Formula & Case & Functional & Remark & Result \\
\hline
proton bound to O at the head-to-tail 90° domain wall on (011) in polar orthorhombic (Pca21) Hf0.5Zr0.5O2 & a twin that exchanges b and c, by the operation (a,c,b), cations ordered in planes that alternate along a, charge +1, defect at (0.25, 0.75, 0.75) of the non-polar parent's cell, 3-fold O site, one defect per 75 Å² of wall & r2SCAN on r2SCAN+rVV10 geometries & not checked against measurements; the periodic cell distorts the wall's potential step; the wall slides freely from some places; the wall is held partway through a step, so it depends on the defects' spacing; uncorrected for its images' field, which can attract the wall & defect binding energy at the domain wall, where positive values favour binding 0.241 eV \\
Sn dopant on the Zn sublattice at the (21$\bar{3}$0)-plane 180° domain wall in wurtzite ZnO & an IDB* with a kink every 2½ cells, whose step moves those kinks, charge +2, one defect per 89 Å² of wall & PBEsol on r2SCAN+rVV10 geometries & not checked against measurements; uncorrected for its images' field, which can attract the wall & defect binding energy at the domain wall, where positive values favour binding 0.298 eV; absolute energy difference between the two domains 0.000 eV \\